## orthorhombic Sc4RuBr6 (Pbam, #55)
r2SCAN+rVV10 results
total magnetic moment per atom: 0.00 μB/atom

## hexagonal Co5GaSb2 (P6_3mc, #186)
r2SCAN results
K0: 131 GPa

## trigonal CdSb2O6 (P321, #150)
r2SCAN+rVV10 results
G-modulus: 65 GPa
E: 172 GPa

## monoclinic W3Te2Se4 (C2/c, #15)
HSE06 results
computed smallest direct gap: 1.66 eV
computed band gap including spin-orbit coupling: 1.26 eV

## orthorhombic WRu2Os (Pmmn, #59)
RPBE results
remark: −0.80 eV on another face
RPBE-calculated oxygen adsorption energy ΔE_O*: -0.57 eV

## cubic Ti17Ru31Ge16 (I-43m, #217)
r2SCAN results
maximum local moment m_max: 1.16 μ_B
μ0M: 0.00 T
unsigned degree of spin polarisation at EF: 0.00 %
min(E_non-FM) − EFM: -14 meV per magnetic atom

## tetragonal WPt3 (213) surface (I4/mmm, #139)
r2SCAN results
E_surf: 2.35 J m⁻²

## rhombohedral AlGeTe (R-3m, #166)
r2SCAN+rVV10 results
G-modulus: 21 GPa
E: 51 GPa

## orthorhombic KBaFe3Co3 (Amm2, #38)
r2SCAN results
G-modulus: 11 GPa
E: 28 GPa

## NaLi3CaGd4Mg3Si4O16F8 (C2)
HSE06 results
remark: the magnetic order is undecided
total magnetic moment per atom: 0.00 μB/atom

## triclinic Ag4SnGe3P4H12I8Br4 (P1, #1)
HSE06 results
formation enthalpy: -0.31 eV per atom

## trigonal LiAgGa2O4 (P-3m1, #164), Mg_Ga center
the study of a defect (r2SCAN, against HSE06's band edges) results
ΔHf of the defect at EF = E_VBM + Eg/2 in its most favorable growth limit: 0.17 eV

## monoclinic Tl2WO6 (P2/c, #13)
r2SCAN results
hydrogenic donor binding energy: 10.0 meV
donor Bohr radius: 27.4 Å
static dielectric constant for point-charge screening: 26.2

## monoclinic Gd2Th2UO10 (C2/m, #12)
r2SCAN results
K0: 195 GPa

## rhombohedral Zr4N5 (R-3m, #166), compare: structure
BEEF-vdW results
energy of formation ΔEf at the BEEF-vdW level: -1.459 eV per atom
BEEF-vdW ensemble spread in E_form: 0.241 eV per atom
ensemble spread of the energy difference from the lower-energy structure in the trial report: 16 meV per atom
proportion of the ensemble in which it is energetically favoured over the lower-lying structure from its trial report: 0.00 %

## In3Ga4O9(AsO4) (R-3)
r2SCAN+rVV10 results
formation enthalpy: -1.85 eV per atom

## hexagonal CdIn2N2 (P6_3/mmc, #194)
r2SCAN results
total magnetic moment per atom: 0.00 μB/atom

## tetragonal Cd14GeTe16 (I-42m, #121), Ag_i center
r2SCAN+rVV10 results
relaxation volume of one Ag interstitial: 17.9 Å^3
net spin moment change of the simulation cell after inserting one silver atom: 0.00 μ_B

## orthorhombic RaSrWO5 (Pnma, #62)
HSE06 results
computed smallest direct gap: 4.25 eV

## Cs3RbSc12Hf8N24 (P-3m1)
r2SCAN results
computed bandgap: 0.89 eV

## cubic LiNi2Al (Fm-3m, #225)
r2SCAN results
G-modulus: 62 GPa
E: 161 GPa

## cubic MgZr3N (Pm-3m, #221), neutral v_N center
r2SCAN results
M_tot(with vacancy) − M_tot(pristine): 0.00 μ_B

## triclinic Sr16Ge3As2Te7 (P1, #1)
r2SCAN+rVV10 results
mean atomic volume: 33.3 A^3/atom

## cubic PtZn3 (111) surface (Pm-3m, #221), sites: 1
RPA, on RPBE's structures results
RPA adsorption energy of H: -0.18 eV

## monticellite (calcium magnesium orthosilicate) (Pnma, #62)
NEVPT2 results
Ni²⁺ ³T_2 absorption band energy: 0.99 eV
Ni²⁺ ³A_2 → ³T_1(F) transition energy: 1.70 eV
Ni(II) ³T1(P) d–d band energy: 3.31 eV

## monoclinic Ca8PtGe15O40 (Cm, #8), gap: own, wavelength: 589, thickness: 500
r2SCAN with independent particles and r2SCANh's gap, at long wavelengths results
n(0) (IPA): 1.92
independent-particle birefringence Δn in the long-wavelength limit: 0.095

## triclinic MoSn16Ge15Si31As (001) surface (P1, #1)
r2SCAN results
E_surf: 0.99 J m⁻²

## tetragonal ZrTaC2 (001) surface (I4_1/amd, #141)
r2SCAN results
E_surf: 1.66 J m⁻²

## rhombohedral Sr3Bi2O6 (R-3, #148)
HSE06 results
computed smallest direct gap: 3.92 eV
computed band gap including spin-orbit coupling: 3.83 eV

## triclinic InGa3O6 (P-1, #2)
HSE06 results
computed bandgap: 3.76 eV
lab value: (In0.25Ga0.75)2O3 (alloy): band gap 4.55 eV (film)

## cubic Ba2CaH6 (Fm-3m, #225)
DD-RSH-CAM with spin-orbit coupling results
computed smallest vertical gap relative to the band gap Eg, both from DD-RSH-CAM: 0.07 eV

## triclinic Al16P8I13Br11 (P1, #1)
r2SCAN results
formation enthalpy: -0.87 eV per atom